Computed values

Task: estimate the MACE-MPA-0 (machine-learned potential) result for Pd5PtGa2 in I4/mmm (remark: doubtful: the cell and its end members may not have kept one structure).
Answer: enthalpy of mixing ΔH_mix from the Pm-3m end members Pt3Ga and Pd3Ga -8.089 meV atom⁻¹